DFT results

| Crystal | Space group | System | Method | Remark | Result | experiment |
|---|---|---|---|---|---|---|
| α-P3N5 | C2/c | arsenic substitutional on nitrogen (site 2 of 3), 1-in-20 replacement | HSE06 | - | a 8.233 Å; unit-cell parameter b 5.841 Å; unit-cell edge length c 9.246 Å; average bond length at the dopant site (3 nearest neighbors) 2.218 Å; atomic volume change ΔΩ/Ω_0 2.344 % | - |
| Hf3Zr3ZnBi2 | P31m | P substituting for Bi, 1 in 12 | PET-MAD-S 1.6 (machine-learned potential) | - | substitution energy E_sub -1.66 eV | - |
| Ni6TiGe6 | P6/mmm | (10-11) slab, film 3.8 angstroms in thickness | LDA | - | net magnetization 0.00 μB per atom | - |
| In2ZnPdPt2Hf3 | Amm2 | (010) slab, film 19.3 angstroms in thickness | PBEsol | - | vacuum work function 4.36 eV | - |
| CeSI | Pbca | - | PBEsol+SOC | - | net magnetization 0.30 μB per atom | - |
| AlCrF6 | R-3 | - | r2SCAN | - | net magnetization 0.38 μB per atom | - |
| Al3NiRu2U3 | P31m | neutral hydrogen interstitial, 27-atom supercell, referenced to the pure elements | r2SCAN | doubtful: it includes the strain energy of another functional's geometry | E_f -0.15 eV | - |
| BiPd6Ta | P4/mmm | cadmium substitutional on palladium (next to 8 Pd and 4 Ta), 1-in-24 replacement | HSE06 | - | electronic DOS in a window of about ±0.4 eV centered on the Fermi energy 0.479 states/eV per atom | - |
| MoWS2Te2 | Pm | sheet, 2-layer-thick film | r2SCAN+rVV10 | - | spectral absorptance of the suspended film at a wavelength of 589 nm 18.60 %; spectral absorptance of the suspended film at a wavelength of 193 nm 23.74 % | - |
| SrBa2Cl6 | P-62m | - | DD-r2SCANH | - | computed largest energy gap near the Fermi level 7.273 eV; computed E_LUMO − E_HOMO 7.273 eV | - |
| AgPdPtB | R3m | (11-20) slab, film 6.1 angstroms in thickness | r2SCAN+SOC | doubtful | electronic DOS in a window of about ±0.2 eV centered on the Fermi energy 0.256 states/eV per atom | - |
| Sc5As4S | I4/m | - | r2SCAN+SOC | - | electronic DOS in a window of about ±0.2 eV centered on the Fermi energy 0.205 states/eV per atom | - |
| ZnCu3S4 | P-43m | - | HSE06 | - | ΔH_f -0.24 eV/atom | - |
| SnNi2Y2 | - | (010) film, thickness ≈ 11 Å | HSE06 | - | computed band gap 0.00 eV | - |
| ordered ZnS0.6Se0.4 | C2 | - | PBEsol | - | static k value 9.6 | - |
| CrAs2 | Cmc21 | (010) surface, 5.7 Å film | MS-B86bl | - | net magnetization 1.00 μB per atom | - |
| AgInTe2 | I-42d | Mo substituting for Ag, 25% Mo | HSE06 | doubtful: the moment doesn't fit the electron count, so bands are partly filled on this k-mesh | computed E_LUMO − E_HOMO 0.000 eV; net spin magnetisation per cell 1.75 Bohr magnetons; highest spin moment of any atom 1.390 Bohr magnetons | - |
| MnCo3Ga4 | P4/mmm | (110) surface, 7.9 Å film | HSEsol | - | net magnetization 1.03 μB per atom | - |
| La2Cu2O5 | C2/m | (100) surface, 18.3 Å film | PBEsol | doubtful | vacuum work function 4.49 eV | - |
| Al2Zr3 | P42/mnm | hafnium substitutional on zirconium (site 2 of 3), 1-in-24 replacement | r2SCAN | - | a 7.655 Å; unit-cell edge length c 6.973 Å; average bond length at the dopant site (6 nearest neighbors) 2.888 Å; atomic volume change ΔΩ/Ω_0 -0.235 % | - |
| NiP2 | Pnnm | - | PBEsol | - | electronic DOS in a window of about ±0.4 eV centered on the Fermi energy 0.245 states/eV per atom | - |
| TaLu2LaO7 | Cmcm | tungsten substitutional on tantalum, 1-in-4 replacement | PBEsol | - | substitution energy E_sub 3.42 eV | - |
| hexagonal Na3P | - | (10-10) slab, film 17.1 angstroms in thickness | r2SCAN | - | specific surface energy 0.93 J m⁻² | - |
| Ge5Si2C | Cmm2 | - | WC | doubtful | electronic DOS in a window of about ±0.4 eV centered on the Fermi energy 0.107 states/eV per atom | - |
| Ga | Cmcm | (010) slab, film 4.0 angstroms in thickness | LDA+SOC | doubtful | electronic DOS in a window of about ±0.2 eV centered on the Fermi energy 0.676 states/eV per atom | - |
| TaLaO4 | Cmc21 | carbon substitutional on oxygen (site 1 of 4), dopant: C, 12.5% | HSE06 | - | a 4.034 Å; unit-cell parameter b 14.68 Å; unit-cell edge length c 5.692 Å; average bond length at the dopant site (2 nearest neighbors) 2.087 Å; atomic volume change ΔΩ/Ω_0 2.527 % | - |
| Y4SiSe3 | I4/mmm | - | HSE06 | - | electronic DOS in a window of about ±0.2 eV centered on the Fermi energy 0.300 states/eV per atom | - |
| Sn6Fe4Y | - | (001) film, ≈9-Å-thick layer with the outermost Sn substituted by Si, indices in the ordered crystal's lattice basis | HSE06 | - | net magnetization 0.90 μB per atom | - |
| In8Mg4Ba | C2/m | neutral vacant magnesium site, 26-atom supercell, referenced to the pure elements | LDA | doubtful: it includes the strain energy of another functional's geometry | E_f 0.82 eV | - |
| HfPtGe | Pnma | neutral Ge interstitial, 24-atom cell | HSE06 | - | computed E_LUMO − E_HOMO 0.000 eV | - |
| Cs6P2Se5S | Cm | - | SCAN+rVV10 | - | m_e* 0.69 m₀ | - |
| L12 FePd3 | Pm-3m | - | WC | - | electronic DOS in a window of about ±0.4 eV centered on the Fermi energy 0.938 states/eV per atom; spin polarization near the Fermi level -47.48 %; highest spin moment of any atom 3.462 Bohr magnetons | ordered moment = 2.72 μB (Cu3Au type, for Fe, ordered state) |